orthorhombic TaWMo2 (space group No. 44) | r2SCAN meta-GGA | imaginary part of the interband dielectric function at 0.5 eV 38 | imaginary part of the interband dielectric function at 0.75 eV 33 | imaginary part of the interband dielectric function at 1 eV 35 | imaginary part of the interband dielectric function at 1.25 eV 35 | imaginary part of the interband dielectric function at 1.5 eV 31 | imaginary part of the interband dielectric function at 2 eV 24
tetragonal V3Cr2Ru (space group No. 123) | r2SCAN meta-GGA | imaginary part of the interband dielectric function at 3 eV 31 | imaginary part of the interband dielectric function at 5 eV 10
tetragonal MoPt6Al (space group No. 123) | r2SCAN meta-GGA | imaginary part of the interband dielectric function at 3 eV 24 | imaginary part of the interband dielectric function at 5 eV 6.8
monoclinic Li3Sc2HfS6 (space group No. 12) | r2SCAN meta-GGA | imaginary part of the interband dielectric function at 3 eV 1.1 | imaginary part of the interband dielectric function at 5 eV 5.4